Calculated properties

r²SCAN+D4 run on triclinic AgPS4 in P-1, neutral V_S (site 2 of 4), 36-atom host supercell, chemical potentials taken from the elemental phases (remark: doubtful) finished: E_form = 0.9 eV
HSE06+D3(BJ) run on TiSn3S5Se3 in P1, neutral S vacancy (site 3 of 5), 24-atom cell, from the pure elements (remark: doubtful: it includes the strain energy of another functional's geometry) finished: E_form = 2.2 eV
TPSS run on orthorhombic ordered PbS0.125Se0.75Te0.125 in Cmmm, neutral Te_Pb (next to 6 Se), 32-atom host supercell, chemical potentials taken from the elemental phases (remark: doubtful: it includes the strain energy of another functional's geometry) finished: E_form = 2.3 eV
PET-OMat-S (machine-learned potential) run on tetragonal Mg2AuAg in P4/mmm, neutral Au_Ag, 32-atom host supercell, chemical potentials taken from the elemental phases finished: E_form = -0.7 eV
r²SCAN+D3(BJ) run on trigonal Hf3TaSe8 in P-3m1, neutral V_Se (site 1 of 4), 36-atom host supercell, chemical potentials taken from the elemental phases finished: E_form = 4.1 eV
DFT-PBEsol run on tetragonal Sr2IrCoSi2 in P-4m2, neutral Ir_Si, 24-atom host supercell, chemical potentials taken from the elemental phases finished: E_form = 2.9 eV
DFT-HSE06 run on orthorhombic Ti2VMo5N4 in Pmm2, neutral N_i, 24-atom host supercell, chemical potentials taken from the elemental phases (remark: doubtful: it includes the strain energy of another functional's geometry) finished: E_form = -2.8 eV
r²SCAN+D3(BJ) run on monoclinic ordered Hf0.5Zr0.5S0.5Se1.5 in P2/m, neutral V_Se (site 3 of 3), 24-atom host supercell, chemical potentials taken from the elemental phases finished: E_form = 3.9 eV